- NbPt3 (space group Fmmm, No. 69): r2SCAN a-axis length 5.568 Å, lattice parameter b 5.572 Å, lattice parameter c 8.064 Å, density ρ 18.00 g cm⁻³, avg. NN distance rNN 2.784 Å, average distance between Pt and its 12 nearest neighbours 2.807 Å